* heterostructure of monolayer HfS<sub>2</sub> on polar monolayer CuBiP<sub>2</sub>S<sub>6</sub>, √3×√3 on 1×1 cells, rotated by 30°, the polar layer strained to fit, as the polar layer's dipole switches from away from HfS2 to toward it: HSE06-D3(BJ) on r2SCAN+rVV10 geometries (remark: not checked against measurements) change in the electrostatic potential step (vacuum above minus below) 0.653 V